Experimentally, BeO (P63mc) has a band gap of 10.59 eV (ground-state structure, not zinc-blende; at Γ). wurtzite BeO (space group P63mc) was studied in HSE06, where its calculated band gap equals 9.64 eV.
Within HSE06, K2PdS2 (space group Immm) is found to have a calculated band gap of 2.26 eV.
MnPdF5 (space group P-1) was studied in HSE06, where its calculated band gap equals 2.84 eV.
Bi2MgTe4 (space group R-3m) was studied in HSE06 with spin-orbit coupling, where its calculated band gap equals 0.12 eV.